## α-Al2O3 (R-3c), interstitial Fe, neutral, 2 unpaired electrons, 1e20 defects/cm³, averaged over directions
HSE06 (partly with r2SCAN force constants) + T-matrix and Boltzmann transport results
remark: the same calculation in r2SCAN missed its lab check; leaves out scattering by the defect's spin or reorientation; may not be converged in the phonon mesh
lattice thermal conductivity at 200 K: 39.0 W/(m K)
lattice thermal conductivity at 400 K: 19.5 W/(m K)
lattice thermal conductivity at 600 K: 13.6 W/(m K)

## MgO, substitutional Zr on the Mg site (Zr_{Mg}), q = +1, S = 1/2, n_def = 1 × 10²⁰ cm⁻³, no scattering by free electrons or holes
PBEsol (partly with r2SCAN force constants) + T-matrix and Boltzmann transport results
remark: the same calculation in r2SCAN missed its lab check on dopants that give free carriers; the defect's scattering is probably a little low; leaves out scattering by the defect's spin or reorientation; sensitive to a small gap between the defect's levels
lattice thermal conductivity at 200 K: 54.7 W/(m K)
lattice thermal conductivity at 400 K: 29.8 W/(m K)
lattice thermal conductivity at 600 K: 20.0 W/(m K)

## InAs, substitutional Cd on the In site (Cd_{In}), defects of charge -1 at 1 × 10²⁰ cm⁻³, no scattering by free electrons or holes
r2SCAN + T-matrix and Boltzmann transport results
remark: this method missed its lab check on dopants that give free carriers; the defect's scattering is probably a little low; the host's gap nearly or wholly closes in this functional
lattice thermal conductivity at 200 K: 30.4 W/(m K)
lattice thermal conductivity at 400 K: 14.5 W/(m K)
lattice thermal conductivity at 600 K: 9.05 W/(m K)

## C (Fd-3m, no. 227), Te at a substitutional site (Te_{C}), q = +1, S = 1/2, n_def = 1 × 10²⁰ cm⁻³, no scattering by free electrons or holes
PBEsol (partly with r2SCAN force constants) + T-matrix and Boltzmann transport results
remark: the same calculation in r2SCAN missed its lab check on dopants that give free carriers; leaves out scattering by the defect's spin or reorientation; from a small supercell, whose images affect the defect strongly
lattice thermal conductivity at 200 K: 380 W/(m K)
lattice thermal conductivity at 400 K: 332 W/(m K)
lattice thermal conductivity at 600 K: 323 W/(m K)

## zinc-blende Ge0.5Si0.5, Pt in an interstitial position (Pt_{i}), ordered approximant, 1×10²⁶ neutral defects/m³
PBEsol (partly with r2SCAN force constants) + T-matrix and Boltzmann transport results
remark: the same calculation in r2SCAN missed its lab check; may not be converged in the phonon mesh; from a small supercell, whose images affect the defect strongly; the real, disordered material conducts heat much less well; rough, as an atom is too loosely held to be harmonic
lattice thermal conductivity at 200 K: 34.3 W/(m K)
lattice thermal conductivity at 400 K: 22.1 W/(m K)
lattice thermal conductivity at 600 K: 17.2 W/(m K)

## ZnTe, substitutional In on the Zn site (In_{Zn}), defects of charge +1 at 1 × 10²⁰ cm⁻³, no scattering by free electrons or holes
r2SCAN + T-matrix and Boltzmann transport results
remark: this method missed its lab check on dopants that give free carriers; the defect's scattering is probably a little low; the change in the bonds probably reaches beyond the atoms calculated
lattice thermal conductivity at 200 K: 24.1 W/(m K)
lattice thermal conductivity at 400 K: 11.6 W/(m K)
lattice thermal conductivity at 600 K: 7.20 W/(m K)

## ZnInGaO4 (R3m), Br on O's site, ordered model, (1 Ga + 3 Zn)-coordinated O site, charge +1, no free-carrier scattering, 1e20 defects/cm³, averaged over directions
HSE06 (partly with r2SCAN force constants) + T-matrix and Boltzmann transport results
remark: the same calculation in r2SCAN missed its lab check on dopants that give free carriers; the defect's scattering is probably a little low; the real, disordered material conducts heat much less well
lattice thermal conductivity at 200 K: 29.8 W/(m K)
lattice thermal conductivity at 400 K: 13.8 W/(m K)
lattice thermal conductivity at 600 K: 9.16 W/(m K)

## AlN, Ni in an interstitial position (Ni_{i}), charge state +1, 1 unpaired electron, free-carrier scattering neglected, defect concentration 1×10²⁰ cm⁻³, directionally averaged
r2SCAN + T-matrix and Boltzmann transport results
remark: this method missed its lab check on dopants that give free carriers; the defect's scattering is probably a little low; leaves out scattering by the defect's spin or reorientation
lattice thermal conductivity at 200 K: 153 W/(m K)
lattice thermal conductivity at 400 K: 93.6 W/(m K)
lattice thermal conductivity at 600 K: 69.5 W/(m K)

## diamond cubic Si (Fd-3m), Br on Si's site, charge +2, 1 unpaired electron, no free-carrier scattering, 1e20 defects/cm³
PBEsol (partly with r2SCAN force constants) + T-matrix and Boltzmann transport results
remark: the same calculation in r2SCAN missed its lab check on dopants that give free carriers; leaves out scattering by the defect's spin or reorientation; from a small supercell, whose images affect the defect strongly
lattice thermal conductivity at 200 K: 74.0 W/(m K)
lattice thermal conductivity at 400 K: 42.3 W/(m K)
lattice thermal conductivity at 600 K: 30.4 W/(m K)

## zinc-blende SiC, P in an interstitial position (P_{i}), defects of charge +1 at 1 × 10²⁰ cm⁻³, no scattering by free electrons or holes
PBEsol (partly with r2SCAN force constants) + T-matrix and Boltzmann transport results
remark: the same calculation in r2SCAN missed its lab check on dopants that give free carriers; the defect's scattering is probably a little low; may not be converged in the phonon mesh; from a small supercell, whose images affect the defect strongly
lattice thermal conductivity at 200 K: 246 W/(m K)
lattice thermal conductivity at 400 K: 136 W/(m K)
lattice thermal conductivity at 600 K: 98.6 W/(m K)

## InN, substitutional Ta on the In site (Ta_{In}), charge state +2, free-carrier scattering neglected, defect concentration 1 × 10²⁰ cm⁻³, directionally averaged
HSE06 (partly with r2SCAN force constants) + T-matrix and Boltzmann transport results
remark: the same calculation in r2SCAN missed its lab check on dopants that give free carriers; the defect's scattering is probably a little low; from a small supercell, whose images affect the defect strongly
lattice thermal conductivity at 200 K: 112 W/(m K)
lattice thermal conductivity at 400 K: 58.2 W/(m K)
lattice thermal conductivity at 600 K: 39.6 W/(m K)

## c-BN, Zn in an interstitial position (Zn_{i}), neutral, defect concentration 1 × 10²⁰ cm⁻³
HSE06 (partly with r2SCAN force constants) + T-matrix and Boltzmann transport results
remark: the same calculation in r2SCAN missed its lab check; from a small supercell, whose images affect the defect strongly
lattice thermal conductivity at 200 K: 318 W/(m K)
lattice thermal conductivity at 400 K: 210 W/(m K)
lattice thermal conductivity at 600 K: 194 W/(m K)

## beta-Ga2O3 (C2/m, no. 12), substitutional Be on the Ga site (Be_{Ga}), orientational average, q = +1 defects at 1x10^20 cm^-3 on fourfold (tetrahedral) Ga sites, ignoring scattering from mobile carriers
PBEsol (partly with r2SCAN force constants) + T-matrix and Boltzmann transport results
remark: the same calculation in r2SCAN missed its lab check on dopants that give free carriers; the defect's scattering is probably a little low
lattice thermal conductivity at 200 K: 19.1 W/(m K)
lattice thermal conductivity at 400 K: 9.97 W/(m K)
lattice thermal conductivity at 600 K: 6.88 W/(m K)

## GaSb, Cu in an interstitial position (Cu_{i}), defects of charge +1 at 1 × 10²⁰ cm⁻³, no scattering by free electrons or holes
PBEsol (partly with r2SCAN force constants) + T-matrix and Boltzmann transport results
remark: the same calculation in r2SCAN missed its lab check on dopants that give free carriers; the defect's scattering is probably a little low; the host's gap nearly or wholly closes in this functional
lattice thermal conductivity at 200 K: 26.8 W/(m K)
lattice thermal conductivity at 400 K: 14.3 W/(m K)
lattice thermal conductivity at 600 K: 9.41 W/(m K)

## ZnO, Fe in an interstitial position (Fe_{i}), charge state +2, 4 unpaired electrons, free-carrier scattering neglected, defect concentration 1 × 10²⁰ cm⁻³, directionally averaged
r2SCAN + T-matrix and Boltzmann transport results
remark: this method missed its lab check on dopants that give free carriers; the defect's scattering is probably a little low; leaves out scattering by the defect's spin or reorientation
lattice thermal conductivity at 200 K: 37.1 W/(m K)
lattice thermal conductivity at 400 K: 20.7 W/(m K)
lattice thermal conductivity at 600 K: 14.3 W/(m K)

## InP, Pt in an interstitial position (Pt_{i}), neutral, defect concentration 1 × 10²⁰ cm⁻³
HSE06 (partly with r2SCAN force constants) + T-matrix and Boltzmann transport results
remark: the same calculation in r2SCAN missed its lab check; from a small supercell, whose images affect the defect strongly; rough, as an atom is too loosely held to be harmonic
lattice thermal conductivity at 200 K: 16.4 W/(m K)
lattice thermal conductivity at 400 K: 11.1 W/(m K)
lattice thermal conductivity at 600 K: 8.54 W/(m K)

## monoclinic ZrO2 (P2_1/c, no. 14), substitutional Fe on the Zr site (Fe_{Zr}), charge state -1, 5 unpaired electrons, free-carrier scattering neglected, defect concentration 1 × 10²⁰ cm⁻³, directionally averaged
HSE06 (partly with r2SCAN force constants) + T-matrix and Boltzmann transport results
remark: the same calculation in r2SCAN missed its lab check on dopants that give free carriers; the defect's scattering is probably a little low; leaves out scattering by the defect's spin or reorientation; the host's anharmonic force constants fit less well than usual
lattice thermal conductivity at 200 K: 13.5 W/(m K)
lattice thermal conductivity at 400 K: 7.12 W/(m K)
lattice thermal conductivity at 600 K: 5.07 W/(m K)